Calculated properties

Mg2Cd3Zn3S8 [Pm], neutral Cd vacancy (site 1 of 3), 32-atom cell, from the pure elements / r²SCAN+D3(BJ) / E$_{form}$ 4.51 eV